| compound | space group | system | theory | result |
|---|---|---|---|---|
| PbCaF4 | I41/amd | - | r²SCAN | energy of formation -3.4 eV per atom |
| Zn2SiGeSe6 | R3 | +0.75% uniaxial strain along [0001] | r2SCAN+rVV10 | theoretical band gap 0.6 eV |